First-principles data

| formula | symmetry | case | theory | largest shift of a host atom [Å] |
|---|---|---|---|---|
| zinc-blende AlP | F-43m | neutral Al interstitial, 32-atom cell | PBEsol | 0.104 |
| Ti2AlCu | P4/mmm | neutral H interstitial, 32-atom cell | PBEsol | 0.069 |
| CuPt-ordered GaP₀.₅As₀.₅ | R3m, No. 160 | neutral As self-interstitial, simulation box of 28 atoms | PBE | 1.033 |
| trigonal Te | P3₁21, No. 152 | neutral H interstitial, simulation box of 27 atoms | PBE+D3(BJ) | 0.435 |
| Sn₄Au | C2/c, No. 15 | neutral Sn self-interstitial, simulation box of 30 atoms | r²SCAN | 2.084 |
| Ga₂NP | R3m, No. 160 | neutral H interstitial, simulation box of 28 atoms | PBE | 0.641 |
| BiSb₃SeTe₅ | Cm, No. 8 | neutral Li interstitial, simulation box of 30 atoms | PBE+D3(BJ) | 0.169 |
| Li₃AsO₄ | Pmn2₁, No. 31 | neutral O vacancy (site 1 of 3), simulation box of 32 atoms | r²SCAN | 0.292 |
| willemite-II Si₃N₄ | - | neutral O interstitial, simulation box of 28 atoms | PBEsol | 0.511 |
| ordered GaSb₀.₅As₀.₅ | Pmm2, No. 25 | neutral Ga self-interstitial, simulation box of 24 atoms | PBE | 0.146 |
| MnK₆O₄ | P6₃mc, No. 186 | neutral O vacancy (8-fold site), simulation box of 44 atoms | PBEsol | 0.225 |
| ordered Hf₀.₇₅Zr₀.₂₅O₂ | I4̄2m, No. 121 | neutral H interstitial, simulation box of 24 atoms | PBE | 0.507 |